Calculated properties

At the DFT-r2SCAN level, MoN₃Y [P2₁/m] shows a rigidity modulus of 50.7 GPa, a tensile modulus of 135 GPa, a Poisson's ratio (μ) of 0.33, a mass per unit volume of 4.91 g cm⁻³, a modulus of hydrostatic compression of 131 GPa and an elastic anisotropy index Aᵁ of 0.69.

At the DFT-r2SCAN level, HfMoRhTa [F4̄3m] shows a stiffness coefficient c11 of 402 GPa, a stiffness coefficient c12 of 125 GPa and a stiffness coefficient c44 of 81.5 GPa.

At the DFT-r2SCAN level, DyNiB4 [I4/mmm] shows an absorption cross section per unit volume of a small sphere in water from 400 to 700 nm of 18 μm²/μm³ and an absorption cross section per unit volume of a small sphere in water from 700 to 1350 nm of 6.1 μm²/μm³.

According to r2SCAN+rVV10, BiCdClO₂ [P2₁/m] has a bulk modulus K of 58 GPa.

According to DFT-r2SCAN, HfRh₄Zn₃ [R3̄m] has an ε″ (interband, 3 eV) of 15 and an ε″ (interband, 5 eV) of 9.0.

At the DFT-HSE06 level, C₂₂H₃₀O₆S₂ [P1̄] shows a computed band gap E_g of 2.71 eV.

At the DFT-r2SCAN level, FeKS₃Ta [P2₁/m] shows a net spin moment of 0.00 μ_B/atom.

At the DFT-r2SCAN level, Ag₃MgZn₂ [Cmmm] shows an Ag 4d orbital occupancy per atom of 9.9, an E_F-referenced center of mass of the occupied Ag 4d partial DOS of -5.43 eV, a Zn 3d orbital occupancy per atom of 10 and an E_F-referenced center of mass of the occupied Zn 3d partial DOS of -7.78 eV.

According to DFT-r2SCAN, CN₄O₂Rb [C2/c] has a B/G of 2.69, a longitudinal acoustic velocity of 3.43 km s⁻¹, a transverse sound velocity of 1.71 km s⁻¹, a mean acoustic wave velocity of 1.92 km s⁻¹, a Debye temperature (Θ_D) of 235 K and an amorphous limit of the lattice thermal conductivity of 0.65 W/mK.

According to r2SCAN+U, MnO₆PuZn₂ [C2/c] has an absolute value of the nuclear quadrupole coupling constant of manganese of 38.8 MHz and a Mn NQR frequency ν_NQR (highest line) of 11.6 MHz.

According to DFT-r2SCAN, SrAg5F8 [I-4m2] has a dE_g/dP of -4.0 meV/GPa, a computed volume deformation potential of the band gap a_V of 0.27 eV, a computed dE_g^dir/d ln V of 0.16 eV, a relative change in magnetic moment per unit volumetric strain, (dM/M)/(dV/V) of -0.01 and a modulus of hydrostatic compression of 68.0 GPa.

At the DFT-r2SCAN level, Co4InSe8 [F-43m] (remark: metallic, and in good metals electrons carry most of the heat) shows a B/G of 5.58, a longitudinal acoustic velocity of 3.71 km s⁻¹, a transverse sound velocity of 1.41 km s⁻¹, a mean acoustic wave velocity of 1.60 km s⁻¹, a Debye temperature (Θ_D) of 174 K and an amorphous limit of the lattice thermal conductivity of 0.48 W/mK.

According to r2SCAN with spin–orbit coupling, Cl₆Na₄Sr [Cmcm] has a magnitude of the valence-band spin splitting of 0.00 meV, a valence-band spin-splitting coefficient α of 0.00 eV Å, a spin splitting Δ_CB of 0.00 meV and a conduction-band spin-splitting coefficient α of 0.00 eV Å.

At the r2SCAN+rVV10 level, Cd₂Mg₂RbSb₃ [P4̄m2] shows an electron effective mass m* of 0.27 mₑ.

According to DFT-r2SCAN, Au₆CaLa₅ [Immm] has an average Ca Bader charge of 1.38 e, an average La Bader charge of 1.51 e and an average Au Bader charge of -1.49 e.

At the r2SCAN+rVV10 level, BaBiSc [I4/mmm] shows a ρ × λ (worst axis) of 202 ×10⁻¹⁶ Ω m² and a transport spin polarization of 59 %.

At the DFT-r2SCAN level, RuP3O9 [C2/c] shows a stiffness coefficient c44 of 38.9 GPa, a stiffness coefficient c55 of 61.3 GPa, a stiffness coefficient c66 of 55.3 GPa, a stiffness coefficient c15 of -12.2 GPa, a stiffness coefficient c25 of 18.3 GPa and a stiffness coefficient c35 of 12.1 GPa.

At the DFT-r2SCAN level, ordered Hf₀.₅Zr₀.₅Pt₂Zn [P4/mmm] shows an ε″ (interband, 0.5 eV) of 54, an ε″ (interband, 0.75 eV) of 40, an ε″ (interband, 1 eV) of 38, an ε″ (interband, 1.25 eV) of 31, an ε″ (interband, 1.5 eV) of 26 and an ε″ (interband, 2 eV) of 26.

At the r2SCAN+rVV10 level, C10H14N8NiO2 [C2/m] shows a spin splitting between the valence band edges of 0.10 eV and a fully spin-polarised energy range at the bottom of the conduction band of 1.28 eV.

At the DFT-r2SCAN level, CMnPdSc₂ [P4/mmm] shows an optical reflectivity R at 450 nm of 37 %, an optical reflectivity R at 550 nm of 38 %, an optical reflectivity R at 633 nm of 43 % and an optical reflectivity R at 650 nm of 45 %.

At the DFT-r2SCAN level, Na6BeO4 [P63mc] shows an electron effective mass m* of 0.51 mₑ.

At the r2SCAN+U+rVV10 level, Ba₂Cl₆Cu [P2₁/c] shows a spin splitting between the valence band edges of 0.07 eV and a fully spin-polarised energy range at the bottom of the conduction band of 4.09 eV.

According to DFT-r2SCAN, Ge₃IrNi₁₂ [P4/mmm] has a rigidity modulus of 90.7 GPa, a tensile modulus of 239 GPa, a Poisson's ratio (μ) of 0.32, a mass per unit volume of 10.3 g cm⁻³, a modulus of hydrostatic compression of 217 GPa and an elastic anisotropy index Aᵁ of 0.35.

According to r2SCAN+U, Fe₄La₅NiO₁₅ [C2/m] has an atomic volume of 12.0 Å³ per atom.

According to r2SCAN+rVV10, BaBi₂Sn₆ [C2/m] has a DOS(E_F) of 0.29 per eV per atom.

At the DFT-r2SCAN level, P₄Pd₄TiZr₂ [Pm] shows a total solar absorptance of an opaque surface of 48 %, a visible transmittance T_vis at a film thickness of 10 nm of 23 %, a width of the hyperbolic frequency range of 0.00 eV and an interband ε_2 averaged over 800–2500 nm of 27.

According to DFT-r2SCAN, CTi₆Zn [R3̄] has a N_3d(E_F) of Ti in states/(eV·Ti atom) of 1.00, a N_3d(E_F) of Zn in states/(eV·Zn atom) of 0.019 and a N_2p(E_F) of C in states/(eV·C atom) of 0.13.

At the r2SCAN+rVV10 level, Fr₂H₃Li [Cmcm] shows a H 1s orbital occupancy per atom of 1.6 and an occupied H 1s band centre relative to the VBM of -0.60 eV.

At the r2SCAN+rVV10 level, TlZnSbSe3 [P21/m] shows a mean Bader atomic volume of thallium of 29.9 Å3, a mean Bader atomic volume of zinc of 13.8 Å3, a mean Bader atomic volume of antimony of 22.5 Å3 and a mean Bader atomic volume of selenium of 32.2 Å3.

According to DFT-r2SCAN, Cu₂IrNiSc₄ [R3̄m] has a N_3d(E_F) of Sc in states/(eV·Sc atom) of 0.57, a N_3d(E_F) of Ni in states/(eV·Ni atom) of 0.45, a N_5d(E_F) of Ir in states/(eV·Ir atom) of 0.18 and a N_3d(E_F) of Cu in states/(eV·Cu atom) of 0.11.

At the DFT-r2SCAN level, CoCr₂Se₄ [Fd3̄m] shows an atomic volume of 20.4 Å³ per atom.

At the DFT-r2SCAN level, Ga₄LaZn [Cmcm] shows a Ga–Ga nearest-neighbor distance of 2.56 Å, a shortest Zn–Ga distance of 2.56 Å and a shortest La–Ga distance of 3.05 Å.